Computed values

An oxygen divacancy (VO–VO) in indium gallium zinc oxide [P2/m] (Ga and Zn ordered in rows, charge +1, spin 1/2, on the O site with 3 In and 1 Zn at a mean 2.12 Å and the O site with 3 In and 1 Zn at a mean 2.12 Å, about C2h symmetry, nucleus: O with 2 Ga at 1.90 to 1.91 Å and 1 Zn at 1.95 Å, 3.21 Å from the atom with the most spin, mean of 2 alike) was studied in r2SCAN on HSE06 geometries (remark: this charge is never the stable one; in a test radical the isotropic part was over 25% off the all-electron value), where its isotropic ¹⁷O hyperfine constant A$_{iso}$ equals -25.6 MHz and its axial component of the ¹⁷O hyperfine tensor, (A∥ − A$_{iso}$)/2 equals -3.23 MHz.

Within PBEsol on HSE06 geometries, F on O's site next to Ti on Zr's site in monoclinic ZrO2 [P21/c] (charge -1, spin 1, on the O site with 3 Zr at a mean 2.09 Å, about C1 symmetry, nucleus: O with 3 Zr at 2.12 to 2.18 Å and 1 Ti at 2.27 Å, 2.27 Å from the atom with the most spin) is found to have an isotropic ¹⁷O hyperfine constant A$_{iso}$ of 1.43 MHz, an axial component of the ¹⁷O hyperfine tensor, (A∥ − A$_{iso}$)/2 of 1.35 MHz and a N↑ − N↓ in the atom's Voronoi cell of 0.040 electrons.

Ga on Hf's site next to interstitial H in HfZrO4 [Pc] (polar orthorhombic phase, Hf and Zr in alternate (001) planes, charge -1, spin 1/2, about C1 symmetry, nucleus: O with 1 Ga at 1.99 Å, 2 Zr at 2.17 to 2.21 Å and 1 Hf at 2.23 Å, 1.99 Å from the atom with the most spin) was studied in PBEsol on HSE06 geometries (remark: this charge is never the stable one), where its isotropic ¹⁷O hyperfine constant A$_{iso}$ equals -67.7 MHz, its axial component of the ¹⁷O hyperfine tensor, (A∥ − A$_{iso}$)/2 equals -8.53 MHz and its N↑ − N↓ in the atom's Voronoi cell equals 0.064 electrons.

Within DD-PBE0 on HSE06 geometries, a vacancy–aluminum defect pair (VO–AlLa) in hexagonal lanthanum(III) oxide [P$\bar{3}$m1] (charge -2, spin 1, on the O site with 4 La at a mean 2.39 Å, about C1 symmetry, nucleus: O with 4 La at 2.32 to 2.43 Å, 4.65 Å from the atom with the most spin, mean of 2 alike) (remark: the ground state is unsure; probably depends on the cell's size) is found to have an isotropic ¹⁷O hyperfine constant A$_{iso}$ of -1.21 MHz, an axial component of the ¹⁷O hyperfine tensor, (A∥ − A$_{iso}$)/2 of -2.00 MHz, an eQV_zz/h at the ¹⁷O nucleus of 1.06 MHz and a N↑ − N↓ in the atom's Voronoi cell of 0.080 electrons.

A tantalum–tin defect pair (TaHf–SnHf) in monoclinic hafnium dioxide (charge 0, spin 1/2, about C1 symmetry, nucleus: O with 2 Hf at 2.02 to 2.10 Å and 1 Sn at 2.08 Å, 2.08 Å from the atom with the most spin) was studied in DD-PBE0 on HSE06 geometries (remark: this charge is never the stable one), where its isotropic ¹⁷O hyperfine constant A$_{iso}$ equals -67.1 MHz, its axial component of the ¹⁷O hyperfine tensor, (A∥ − A$_{iso}$)/2 equals -9.44 MHz, its eQV_zz/h at the ¹⁷O nucleus equals -2.96 MHz and its N↑ − N↓ in the atom's Voronoi cell equals 0.062 electrons.

A zinc–carbon defect pair (ZnAl–CO) in sapphire (aluminium oxide) (charge +2, spin 1/2, about C1 symmetry, nucleus: O with 3 Al at 1.79 to 1.91 Å, 2.59 Å from the atom with the most spin) was studied in r2SCAN on HSE06 geometries (remark: in a test radical the isotropic part was over 25% off the all-electron value), where its isotropic ¹⁷O hyperfine constant A$_{iso}$ equals -20.8 MHz and its axial component of the ¹⁷O hyperfine tensor, (A∥ − A$_{iso}$)/2 equals -7.72 MHz.

A vacancy–oxygen defect pair (VB–ON) in boron nitride [F$\bar{4}$3m] (charge +1, spin 3/2, about C3v symmetry, nucleus: O with 3 B at 1.55 Å, part of the defect, 2.81 Å from the atom with the most spin) was studied in PBEsol on HSE06 geometries (remark: a state with opposed spins is lower; not HSE06's ground state), where its isotropic ¹⁷O hyperfine constant A$_{iso}$ equals -3.11 MHz, its axial component of the ¹⁷O hyperfine tensor, (A∥ − A$_{iso}$)/2 equals -2.83 MHz, its eQV_zz/h at the ¹⁷O nucleus equals 6.35 MHz and its N↑ − N↓ in the atom's Voronoi cell equals 0.055 electrons.

Within DD-PBE0 on HSE06 geometries, F on O's site next to interstitial H in cubic Y2O3 [Ia-3] (charge -1, spin 1/2, about C1 symmetry, nucleus: O with 4 Y at 2.22 to 2.28 Å, 4.02 Å from the atom with the most spin) is found to have an isotropic ¹⁷O hyperfine constant A$_{iso}$ of -15.8 MHz, an axial component of the ¹⁷O hyperfine tensor, (A∥ − A$_{iso}$)/2 of -3.58 MHz, an eQV_zz/h at the ¹⁷O nucleus of -0.83 MHz and a N↑ − N↓ in the atom's Voronoi cell of 0.066 electrons.

Co on Mg's site in MgO [Fm-3m] (charge +2, spin 1/2, about D3d symmetry, nucleus: O with 1 Co at 1.92 Å and 5 Mg at 2.13 to 2.36 Å, 1.92 Å from the atom with the most spin, mean of 6 alike) was studied in PBEsol on HSE06 geometries (remark: a mean over unlike nuclei or directions; another electronic state than HSE06's), where its isotropic ¹⁷O hyperfine constant A$_{iso}$ equals -1.88 MHz, its axial component of the ¹⁷O hyperfine tensor, (A∥ − A$_{iso}$)/2 equals 4.67 MHz, its eQV_zz/h at the ¹⁷O nucleus equals -5.78 MHz and its N↑ − N↓ in the atom's Voronoi cell equals 0.019 electrons.

Within PBEsol on HSE06 geometries, a sulfur–carbon defect pair (SO–CO) in monoclinic gallia (charge +1, spin 1/2, on the O site with 3 Ga at a mean 1.91 Å and the O site with 3 Ga at a mean 1.91 Å, about C1 symmetry, nucleus: O with 3 Ga at 1.84 to 1.92 Å, 2.9 Å from the atom with the most spin) (remark: this charge is never the stable one) is found to have an isotropic ¹⁷O hyperfine constant A$_{iso}$ of -11.2 MHz, an axial component of the ¹⁷O hyperfine tensor, (A∥ − A$_{iso}$)/2 of -5.45 MHz, an eQV_zz/h at the ¹⁷O nucleus of 6.48 MHz and a N↑ − N↓ in the atom's Voronoi cell of 0.033 electrons.

N on O's site in bixbyite In2O3 [Ia-3] (charge +2, spin 1/2, about C1 symmetry, nucleus: O with 1 N at 1.39 Å and 2 In at 2.21 to 2.48 Å, 1.39 Å from the atom with the most spin) was studied in DD-PBE0 on HSE06 geometries, where its isotropic ¹⁷O hyperfine constant A$_{iso}$ equals -25.3 MHz, its axial component of the ¹⁷O hyperfine tensor, (A∥ − A$_{iso}$)/2 equals -46.7 MHz, its eQV_zz/h at the ¹⁷O nucleus equals -10.8 MHz and its N↑ − N↓ in the atom's Voronoi cell equals 0.256 electrons.

Within PBEsol on HSE06 geometries, a vacancy–oxygen defect pair (VIn–OP) in zinc-blende indium monophosphide [F$\bar{4}$3m] (charge -1, spin 1/2, about Cs symmetry, nucleus: O with 3 In at 2.18 Å, part of the defect, 4.82 Å from the atom with the most spin) is found to have an isotropic ¹⁷O hyperfine constant A$_{iso}$ of 0.45 MHz, an axial component of the ¹⁷O hyperfine tensor, (A∥ − A$_{iso}$)/2 of -0.14 MHz, an eQV_zz/h at the ¹⁷O nucleus of 6.88 MHz and a N↑ − N↓ in the atom's Voronoi cell of 0.001 electrons.

A substitutional zinc impurity at the titanium site (ZnTi) in rutile (titanium(IV) oxide) (charge -1, spin 1/2, about Cs symmetry, nucleus: O with 2 Ti at 2.09 Å and 1 Zn at 2.11 Å, with the most spin) was studied in HSE (remark: this charge is never the stable one), where its isotropic ¹⁷O hyperfine constant A$_{iso}$ equals -50.7 MHz, its axial component of the ¹⁷O hyperfine tensor, (A∥ − A$_{iso}$)/2 equals -131 MHz, its eQV_zz/h at the ¹⁷O nucleus equals -14.5 MHz, its quadrupolar asymmetry parameter η$_{Q}$ equals 0.16, its N↑ − N↓ in the atom's Voronoi cell equals 0.895 electrons and its s contribution to the site's PAW-sphere spin magnetisation equals 0.013 electrons.

Within DD-PBE0 on HSE06 geometries, a sodium–lithium defect pair (NaZn–LiZn) in B4 zinc monoxide (charge -1, spin 1/2, about C1 symmetry, nucleus: O with 2 Zn at 1.99 to 2.01 Å, 1 Li at 2.04 Å and 1 Na at 2.28 Å, with the most spin) is found to have an isotropic ¹⁷O hyperfine constant A$_{iso}$ of -46.6 MHz, an axial component of the ¹⁷O hyperfine tensor, (A∥ − A$_{iso}$)/2 of -123 MHz, an eQV_zz/h at the ¹⁷O nucleus of -14.0 MHz and a N↑ − N↓ in the atom's Voronoi cell of 0.832 electrons.

A substitutional rhodium impurity at the germanium site (RhGe) in rutile germanium oxide (charge 0, spin 1/2, about D2h symmetry, nucleus: O with 2 Ge at 1.86 to 1.89 Å and 1 Rh at 1.95 Å, 1.95 Å from the atom with the most spin, mean of 4 alike) was studied in PBEsol on HSE06 geometries, where its isotropic ¹⁷O hyperfine constant A$_{iso}$ equals -2.36 MHz, its axial component of the ¹⁷O hyperfine tensor, (A∥ − A$_{iso}$)/2 equals -8.29 MHz, its eQV_zz/h at the ¹⁷O nucleus equals 7.73 MHz and its N↑ − N↓ in the atom's Voronoi cell equals 0.048 electrons.

Within DD-PBE0 on HSE06 geometries, a vacancy–boron defect pair (VO–BSi) in hafnon (hafnium(IV) silicate) (charge +2, spin 1/2, about Cs symmetry, nucleus: O with 1 B at 1.41 Å and 1 Hf at 2.25 Å, with the most spin) is found to have an isotropic ¹⁷O hyperfine constant A$_{iso}$ of -58.0 MHz, an axial component of the ¹⁷O hyperfine tensor, (A∥ − A$_{iso}$)/2 of -122 MHz, an eQV_zz/h at the ¹⁷O nucleus of -10.8 MHz and a N↑ − N↓ in the atom's Voronoi cell of 0.771 electrons.

A substitutional chromium impurity at the tin site (CrSn) in rutile tin(IV) oxide (charge 0, spin 1, about D2h symmetry, nucleus: O with 3 Sn at 2.05 to 2.07 Å, 3.8 Å from the atom with the most spin, mean of 4 alike) was studied in PBEsol on HSE06 geometries, where its isotropic ¹⁷O hyperfine constant A$_{iso}$ equals -3.79 MHz, its axial component of the ¹⁷O hyperfine tensor, (A∥ − A$_{iso}$)/2 equals -0.41 MHz, its eQV_zz/h at the ¹⁷O nucleus equals 6.43 MHz and its N↑ − N↓ in the atom's Voronoi cell equals 0.006 electrons.

Within PBEsol on HSE06 geometries, P on Si's site next to P on Si's site in ZrSiO4 [I41/amd] (charge +1, spin 1/2, about Cs symmetry, nucleus: O with 1 Si at 1.61 Å and 2 Zr at 2.19 to 2.21 Å, 2.21 Å from the atom with the most spin, mean of 2 alike) (remark: this charge is never the stable one) is found to have an isotropic ¹⁷O hyperfine constant A$_{iso}$ of 5.18 MHz, an axial component of the ¹⁷O hyperfine tensor, (A∥ − A$_{iso}$)/2 of -1.10 MHz and a N↑ − N↓ in the atom's Voronoi cell of 0.028 electrons.